Calculated properties

amorphous Si3N4 with 4.3×10¹⁴ cm⁻² NH2 and 4.3×10¹⁴ cm⁻² NH, reaction N-H* + HfCl4 → N-HfCl3* + HCl at a full inhibitor layer of hexafluoroacetylacetone (enol) (bound by Hhfac + NH2* → C5HO2F6* + NH3; 1.7 per nm²), less one molecule per cell,, 10 Pa gas pressure, 1.16 nm² cell by transition-state theory on r²SCAN+rVV10 (remark: not checked against measurements; an unconfirmed saddle; its edge-sharing tetrahedra may be unusually reactive; one patch of a glass that a learned potential made; the slab has a lower form; with estimated vibrations) => Arrhenius Ea of the reaction from the adsorbed state at 250 °C 1.37 eV, log10 of the attempt frequency for reaction from the adsorbed state in s⁻¹ at 250 °C 13.1, log10 of the surface reaction rate constant relative to the adsorbed state, k in s⁻¹, T = 250 °C -0.1, log10 of the fraction of impinging molecules that react at 250 °C -0.5
bare Cu(111), reaction iPrOH → OiPr* + H* (by O-H scission; iPrOH = isopropanol), 0.88 nm² cell, gas at 10 Pa by transition-state theory on optB88-vdW//r²SCAN+rVV10 (remark: r2SCAN+rVV10 missed its lab check on sticking probabilities) => Arrhenius Ea of the reaction from the adsorbed state at 250 °C 0.97 eV, log10 of the surface reaction rate constant relative to the adsorbed state, k in s⁻¹, T = 250 °C 3.5, log10(k_−1/s⁻¹) for the reverse step at 250 °C 3.6, log10 of the fraction of impinging molecules that react at 250 °C -7.8
a-SiO2 with a surface OH coverage of 4.1 per nm², reaction Mo(CO)6 → Mo(CO)5* + CO at a full inhibitor layer of methanesulfonic acid (bound by MeSO3H + OH* → CH3SO3* + H2O; 3.4 per nm²), less one molecule per cell,, 10 Pa gas pressure, 1.45 nm² cell by transition-state theory on rev-vdW-DF2//r²SCAN+rVV10 (remark: not checked against measurements; one patch of a glass that a learned potential made; the slab has a lower form; with estimated vibrations) => Arrhenius Ea of the reaction from the adsorbed state at 250 °C 1.50 eV, log10 of the surface reaction rate constant relative to the adsorbed state, k in s⁻¹, T = 250 °C -1.4, log10(k_−1/s⁻¹) for the reverse step at 250 °C 12.2, activation energy from the local Arrhenius slope for gaseous product desorption at 250 °C 0.12 eV, 250 °C desorption rate constant of the gaseous product, as log10(k/s⁻¹) 12.3, log10 of the fraction of impinging molecules that react at 250 °C -11.6
bare W(110) surface, reaction Hf(MeCp)2Me2 → C14H19Hf* + H* (by C-H scission; Hf(MeCp)2Me2 = dimethylbis(methylcyclopentadienyl)hafnium) at a full inhibitor layer of aniline (bound by aniline → C6H6N* + ½ H2; 2.0 per nm²), less one molecule per cell,, 10 Pa gas pressure, 1.48 nm² cell by transition-state theory on rev-vdW-DF2//r²SCAN+rVV10 (remark: not checked against measurements; an unconfirmed saddle; with estimated vibrations) => Arrhenius Ea of the reaction from the adsorbed state at 250 °C 0.25 eV, log10 of the surface reaction rate constant relative to the adsorbed state, k in s⁻¹, T = 250 °C 10.7, log10(k_−1/s⁻¹) for the reverse step at 250 °C 1.2, log10 of the fraction of impinging molecules that react at 250 °C 0.0
pristine (100) surface of TiN, reaction MoO2Cl2 → MoO2Cl* + Cl* at a full inhibitor layer of 1,3-dimethylimidazol-2-ylidene (bound by IMe → C5H7N2* + ½ H2; 3.4 per nm²), less one molecule per cell,, 10 Pa gas pressure, 1.78 nm² cell by transition-state theory on r²SCAN+rVV10 (remark: not checked against measurements; its electronic state is in doubt; with estimated vibrations) => Arrhenius Ea of the reaction from the adsorbed state at 400 °C 1.00 eV, log10 of the attempt frequency for reaction from the adsorbed state in s⁻¹ at 400 °C 13.2, log10 of the surface reaction rate constant relative to the adsorbed state, k in s⁻¹, T = 400 °C 5.8, log10(k_−1/s⁻¹) for the reverse step at 400 °C 10.7, log10 of forward reaction events per site per second at 400 °C, disregarding the reverse reaction 4.1
a-HfO2 with a surface OH coverage of 6.7 per nm², reaction O-H* + Hf(NMe2)4 → O-Hf(NMe2)3* + HNMe2 (Hf(NMe2)4 = tetrakis(dimethylamido)hafnium) at a full inhibitor layer of butylamine (bound by BuNH2 + OH* → C4H10N* + H2O; 4.2 per nm²), 10 Pa gas pressure, 1.19 nm² cell by transition-state theory on HSE06-D3(BJ)//r²SCAN+rVV10 (remark: not checked against measurements; a surface atom is drawn up, over an unknown barrier; an unconfirmed saddle; one patch of a glass that a learned potential made; with estimated vibrations) => Arrhenius Ea of the reaction from the adsorbed state at 250 °C 2.63 eV, log10 of the surface reaction rate constant relative to the adsorbed state, k in s⁻¹, T = 250 °C -15.4, log10(k_−1/s⁻¹) for the reverse step at 250 °C 10.3, log10 of the fraction of impinging molecules that react at 250 °C -28.1
wurtzite CoO(0001) with 5.7 bridging OH per nm² (a model of cobalt's native oxide), reaction Ru(EtCp)2 → C14H17Ru* + H* (by C-H scission; Ru(EtCp)2 = bis(ethylcyclopentadienyl)ruthenium) at a full inhibitor layer of butanethiol (bound by BuSH + OH* → C4H9S* + H2O; 5.7 per nm²), less one molecule per cell,, 1.40 nm² cell, gas at 10 Pa by transition-state theory on r²SCAN+rVV10 (remark: not checked against measurements; from a constrained structure, not a true saddle; with estimated vibrations) => Arrhenius Ea of the reaction from the adsorbed state at 250 °C 3.05 eV, log10 of the attempt frequency for reaction from the adsorbed state in s⁻¹ at 250 °C 13.2, log10 of the surface reaction rate constant relative to the adsorbed state, k in s⁻¹, T = 250 °C -16.2, log10 of the fraction of impinging molecules that react at 250 °C -29.7
bare Mo(110) surface, reaction C6H6 → C6H5* + H* (by C-H scission), 10 Pa gas pressure, 1.12 nm² cell by transition-state theory on rev-vdW-DF2//r²SCAN+rVV10 (remark: this method missed its lab check on sticking probabilities) => Arrhenius Ea of the reaction from the adsorbed state at 250 °C 0.73 eV, log10 of the surface reaction rate constant relative to the adsorbed state, k in s⁻¹, T = 250 °C 6.4, log10(k_−1/s⁻¹) for the reverse step at 250 °C 5.6, log10 of the fraction of impinging molecules that react at 250 °C 0.0